| formula | space group | theory | result |
|---|---|---|---|
| TiWSi | Pnma | DFT (r2SCAN) | ρλ product along the least favorable axis 24.6 ×10⁻¹⁶ Ω m² |
| tetragonal In12Sn3Sb | P4/mmm | DFT (r2SCAN) | density of states at the Fermi energy including spin-orbit interaction 0.45 per eV per atom |
| rhombohedral BaNi2(AsO4)2 | R-3 | r²SCAN+U | mean Bader effective charge Q_B of Ba 1.70 e; mean Bader effective charge Q_B of Ni 1.38 e; mean Bader effective charge Q_B of As 2.77 e; mean Bader effective charge Q_B of O -1.25 e |
| tetragonal Hf2NbPd9 | P4/mmm | DFT (r2SCAN) | site-projected magnetic moment of Nb 0.79 Bohr magnetons |
| monoclinic Ca4Pd2Zn3 | C2/m | DFT (r2SCAN) | width of the photon-energy range with hyperbolic dispersion 0.00 eV; average imaginary part of the interband relative permittivity (800–2500 nm) 39 |
| trigonal Mg2Rh3Ga | P-3m1 | DFT (r2SCAN) | nearest-neighbour Mg–Rh distance 2.61 angstrom; nearest-neighbour Rh–Ga distance 2.62 angstrom |
| monoclinic Ca2YAgS4 | P2/m | r²SCAN shifted to the HSE06 gap | n(589 nm) at 53° from the a axis 2.41; n (E ∥ b, λ = 589 nm) 2.43; n at 589 nm along the indicatrix axis 33° from the crystallographic c axis 2.47 |
| cubic Na6CdI8 | Fm-3m | r²SCAN+rVV10 | E_hull 7 meV atom⁻¹; crystal binding energy relative to isolated atoms 2.63 eV atom⁻¹; calculated density 4.10 g/cc; formation energy with SOC -1.298 eV atom⁻¹ |
| tetragonal CsRbK2OCl2 | I4mm | r²SCAN+rVV10 | formation enthalpy -1.82 eV atom⁻¹ |
| Hf2AsN | P63/mmc | DFT (r2SCAN) | Hf-5d N(E_F) per eV per Hf atom 0.24; As-4s N(E_F) per eV per As atom 0.004; As-4p N(E_F) per eV per As atom 0.037; N-2p N(E_F) per eV per N atom 0.029 |
| cubic LaScMgIn | F-43m | DFT (r2SCAN) | interband contribution to ε_2 at 3 eV 15; interband contribution to ε_2 at 5 eV 5.3 |
| tetragonal HfNbRh6 | P4/mmm | DFT (r2SCAN) | C11 470 GPa; C12 114 GPa; C13 186 GPa; C33 402 GPa; C44 181 GPa; C66 106 GPa |